DFT results

DFT-LDA predicts that a film with its surfaces parallel to the (11-20) planes of AlGa$_{2}$As$_{3}$ (~8 Å thick ({110} of the parent cubic lattice), outermost As replaced by Sb) has an ionization energy of 4.70 eV. HSE06@PBE predicts that the (11-20) face of rhombohedral ZnMgS$_{2}$ (R3m) (7.8 Å thin film) has an ionization energy of 7.04 eV. DFT (PBEsol) predicts that the (010) face of monoclinic NaOH (5.1 Å thin film) has an ionization energy of 4.24 eV. DFT (PBE) gives the (110) face of chalcopyrite MgSiN$_{2}$ (I-42d) (9.8 Å thin film) an ionization energy of 5.41 eV. DFT (PBE) gives the (001) surface of rock-salt CaSe (Fm-3m) (14.7 Å film) an ionization energy of 4.80 eV. HSE06@PBE gives a two-dimensional (2D) nanosheet of rhombohedral CdSnSSe (R3m) (2L) (remark: doubtful) an ionization energy of 5.74 eV. HSE06@PBE predicts that the (001) face of monoclinic Ge$_{2}$Si$_{3}$ (C2/m) (10.7 Å layer with hydrogen surface passivation) has an ionization energy of 5.20 eV. PBE+D3(BJ) predicts that a two-dimensional (2D) nanosheet of monoclinic Pt$_{2}$SnSe$_{6}$ (C2/m) (thickness 1 layer) has an ionization energy of 5.42 eV. DFT (PBE) predicts that the (11-20) surface of Y3AlN4 (R-3m) (5.0 Å film) has an ionization energy of 3.06 eV. DFT (PBE) predicts that the (100) surface of SiWO4 (Cmmm) (6.4 Å film) has an ionization energy of 4.89 eV. HSEsol predicts that the (110) face of cubic HgTe (F-43m) (6.9 Å thin film) has an ionization energy of 5.35 eV. As measured, HgTe (F-43m) has an ionisation energy of 5.5 eV (photoelectric threshold). DFT-LDA gives a two-dimensional (2D) nanosheet of monoclinic PtHfS$_{2}$Se$_{2}$ (Pm) (2L) (remark: doubtful) an ionization energy of 5.98 eV. HSE06 hybrid DFT predicts that the (001) surface of alpha-cristobalite SiO2 (P41212) (8.6 Å film) has an ionization energy of 9.15 eV. Experiment gives SiO2 (amorphous) an ionisation energy of 9.4 eV. DFT-LDA predicts that the (11-20) face of rhombohedral Al$_{2}$NP (R3m) (7.0 Å thin film) has an ionization energy of 5.37 eV. PBE+D3(BJ) predicts that the (11-20) face of rhombohedral Cd$_{5}$S$_{3}$SeTe (R3m) (6.4 Å thin film) has an ionization energy of 5.61 eV. revPBE+D3(BJ) predicts that InBAlAs3(100) (#44) (3.8 Å thick film) has an ionization energy of 4.44 eV. r²SCAN+D3(BJ) predicts that the (11-20) face of trigonal Mg$_{3}$HgS$_{2}$Se$_{2}$ (P3m1) (8.3 Å thin film) has an ionization energy of 6.28 eV. rev-vdW-DF2 predicts that a two-dimensional (2D) nanosheet of monoclinic Sb$_{2}$SeTe$_{2}$ (Cm) (2L) (remark: doubtful) has an ionization energy of 5.26 eV. RPBE predicts that the (11-20) face of rhombohedral Mg$_{5}$S$_{4}$Te (R-3m) (5.7 Å thin film) has an ionization energy of 3.98 eV. HSE06@PBE predicts that the (100) face of orthorhombic HfSiO$_{4}$ (Pmn2$_{1}$) (6.0 Å thin film) has an ionization energy of 8.43 eV. AM05 gives the (11-20) face of trigonal AlGaB$_{2}$N$_{4}$ (P3m1) (7.2 Å thin film) an ionization energy of 5.02 eV. RPBE gives a two-dimensional (2D) nanosheet of CrCl$_{3}$ an ionization energy of 6.67 eV. DFT-LDA gives a two-dimensional (2D) nanosheet of rhombohedral In$_{2}$SeS (R3m) (2L) (remark: doubtful) an ionization energy of 6.09 eV. PBE+D3(BJ) gives a two-dimensional (2D) nanosheet of α-GaGeTe (thickness 1 layer) an ionization energy of 5.00 eV.